Calculated properties

crystal  symmetry  system  functional  remark  result
TaN(001)/a-Al2O3/TaN(001) stack  -  O atom (bonded to 1 Al at 1.71 Å and 1 Ta at 1.90 Å with an angle of 139°; 2.0 Å into the amorphous Al2O3 from the electrode's outer plane) in a stack  PBEsol ΔSCF on r2SCAN geometries  atoms' shifts narrowly missed their lab check; one small model of the interface; the stack has a lower, rebuilt form; the oxide's binding energies are probably too high  Fermi-level-referenced O 1s binding energy (calibrated with one measured line) 530.92 eV
interstitial H near the interface of SiO2 on relaxed Si0.25Ge0.75(001)  -  1.8 Å into the Si0.25Ge0.75 from interface 2, bonded to 1 Ge + 1 Si at charge +1, bonded to 1 Si at charge -1, Fermi level at the VBM of Si0.25Ge0.75, against H2 molecules  r2SCAN meta-GGA  one site in one model; not checked against measurements  ΔH_f (q = +1) 0.96 eV; ΔH_f (q = 0) 0.96 eV; ΔH_f (q = -1) 0.85 eV
cleavage of N2H4* into NH2NH* and H* on the (0001) face of ruthenium predosed with 1.3 chd per square nanometre  -  1.59 nm² cell, chd: 1,3-cyclohexadiene  r2SCAN+rVV10//rev-vdW-DF2  the same calculation in rev-vdW-DF2 missed its lab check on clean surfaces' barriers; the search may have missed a lower arrangement of the layer; any barrier to entering the layer is left out  E_a,app (from the gas-phase reactant) -0.69 eV
amorphous ternary oxide containing indium and gallium in a mole ratio of 1 to 5  -  O atom (neighbours Ga at 1.86 Å (which has 5 O), Ga at 1.89 Å (5 O), In at 2.11 Å (6 O)), quenched structure 4, no defects, broadening of 1 eV, energy axis shifted so the ZnO peak matches experiment  LAK with a full core hole on r2SCAN geometries  not checked against measurements; a learned potential made the glass  O K-edge XANES peak height (absolute cross section, peak 1 of 2) 1.16 Mb; σ_peak (O K-edge, 2nd of 2 peaks) 0.93 Mb
antipolar orthorhombic (Pbca) Hf0.5Zr0.5O2 with Ba on 3.12% of the cation sites and compensating vacancies on 1.56% of the O sites  -  clamped to the polar phase's (001) plane at -3% biaxial strain, in its own lowest orientation, one quasi-random Zr16Hf15BaO63 cell  r2SCAN+rVV10  -  mean Ba charge state from Bader partitioning, positive for electron loss 1.53 e; mean Hf charge state from Bader partitioning, positive for electron loss 2.72 e; mean Zr charge state from Bader partitioning, positive for electron loss 2.68 e; mean O charge state from Bader partitioning, positive for electron loss -1.35 e
a single Cl adatom on monolayer 1T-HfS2  -  -  DFT (PBEsol)  the same calculation in r2SCAN+rVV10 missed its lab check on barriers  E_d (hopping, easiest direction) 0.382 eV
single Sc atom on suspended single-layer 1T-HfSe2 with one V_Se in the top face  -  in its adsorbed configuration, reached from the upper face  r2SCAN+rVV10  -  atoms-in-molecules (AIM) charge on Sc 1.14 e; minimum Sc–Se distance 2.59 Å; minimum Sc–Hf distance 3.10 Å
the transition state in the aqueous cleavage of the Si-H bond of Si(GeH3)3-H (a cluster model of SiGe) by acid hydrolysis with H3O⁺  -  3 further explicit waters, etchant at 1 mol/L, direct path with no adduct; at this point: Si-O forms, Si-H breaks and 3 H transfers  B3LYP-D4/C-PCM  -  Si(central)–H(leaving) bond length 1.731 Å; imaginary frequency magnitude 646 cm⁻¹; length of the partially formed Si-O bond 2.072 Å; ∠(forming bond, bond to LG) 175 °
α-quartz SiO2  P3221  Pb on Si's site, charge -1, spin 1/2, about C1 symmetry, nucleus: O with 1 Si at 1.57 Å and 1 Pb at 2.11 Å, 2.11 Å from the atom with the most spin  HSE06 hybrid DFT  -  ¹⁷O principal hyperfine coupling constant (smallest in magnitude) -56.5 MHz; intermediate-magnitude principal value of the ¹⁷O hyperfine tensor -56.7 MHz; principal component of A(¹⁷O) with the largest absolute value -86.1 MHz; core-polarization contribution to the ¹⁷O isotropic hyperfine coupling constant 6.85 MHz
amorphous In-Ga-Zn oxide (In:Ga:Zn = 2:3:1)  -  O atom (bonded to 2 In, 1 Ga and 1 Zn; 3.91 Å from the defect) at an O vacancy (charge +2; the missing O was bonded to 1 In and 2 Ga; nearest metals Ga at 1.9 Å, In at 2.0 Å, Ga at 2.2 Å, In at 2.9 Å and Ga at 3.6 Å)  r2SCAN meta-GGA  such values missed their lab check; a learned potential made the glass; includes a lasting rearrangement of the glass  ¹⁷O quadrupolar coupling constant C_Q 3.10 MHz; electric-field-gradient (EFG) asymmetry η 0.22
protolytic elimination of HF from Ti(OH)3F + H2O to form Ti(OH)4 in the gas phase  -  -  r2SCAN-D4//ωB97X-D3(BJ)  the same calculation in ωB97M-V missed its lab check on activation energies; the saddle lies below the separated products  activation enthalpy ΔH‡ at 298 K for the singlet pathway from isolated reactants 19.1 kJ mol⁻¹
antipolar o-Hf0.5Zr0.5O2 (Pbca) with 3.12% Sr cation substitution compensated by 1.56% vacancies on the O sublattice  -  polar-phase (111) in-plane lattice, ε_∥ = -2%, this phase in its lowest-energy epitaxial orientation, single quasirandom Zr16Hf15SrO63 supercell  r2SCAN+rVV10  -  ECN of Sr 6.1; average first-shell bond length of Sr 2.440 Å; ECN of Hf 6.7; average first-shell bond length of Hf 2.115 Å; ECN of Zr 6.7; average first-shell bond length of Zr 2.135 Å
Al in place of one N atom 4.3 Å below the TiN(100) surface  -  -  BEEF-vdW on rescaled rev-vdW-DF2 geometries  the same calculation in rev-vdW-DF2 missed its lab check on pure metals; run without spin, though it may be magnetic  replacement energy of N by Al, with solid Al as the Al source and gaseous NH3 minus 3/2 H2 as the N reservoir 7.68 eV
amorphous In-Ga-Zn oxide (In:Ga:Zn = 2:2:1)  -  O atom (neighbours Ga at 1.95 Å (which has 5 O), Zn at 2.09 Å (5 O), In at 2.11 Å (5 O), In at 2.15 Å (6 O)), defect-free, quenched sample 6, 1 eV broadening, energy scale calibrated to ZnO's measured peak  r2SCAN with a full core hole  such values missed their lab check; a learned potential made the glass  O K-edge XANES onset energy at σ = 0.25 Mb 532.26 eV; O K-edge absorption centroid position in the 528–548 eV window 538.62 eV; O K-edge NEXAFS peak position (1st of 2) 535.6 eV; hν at the 2nd of 2 O K-edge absorption maxima 539.7 eV
TiTaN2  I41/amd  Fe diffusion by exchange with a vacancy, alloy with ordered site occupancy, diffusing atom at a N lattice site, forming a pair with a missing N atom  r2SCAN meta-GGA  -  QTAIM (Bader) net atomic charge of Fe at the saddle point -1.11 e; m_Fe at the TS 0 μB; V_rel (saddle point) 12.4 Å^3; minimum Fe-N distance at the transition state 1.83 Å; minimum Fe-Ti distance at the transition state 2.16 Å; minimum Fe-Ta distance at the transition state 2.24 Å
slab model of the orthorhombic Pca21 Hf0.5Zr0.5O2 (111) surface (free-standing, 6 cation layers)  -  polar axis c, Hf and Zr in alternate planes, with 1 × (OH⁻ added on the positive face and H⁺ added on the negative face), doped with 2 La for Hf and 1 O vacancy per 45 Å² cell, dopants in the middle layers  r2SCAN+rVV10  not checked against measurements; the doped film is only metastable; sensitive to the arrangement of H; its sign can depend on which middle layer the dopants took  Δ[E_vac(+P face) − E_vac(−P face)] on doping 0.01 eV